First-principles data

compound & case & functional & E(ε) − E(0) [meV per atom] & avg. in-plane σ$_{2D}$ (tension > 0) [N/m] \\
\hline
In$_{3}$GaSe$_{4}$ & two-dimensional structure, +1% in-plane biaxial strain & DFT-PBEsol & 1.406 & 0.712 \\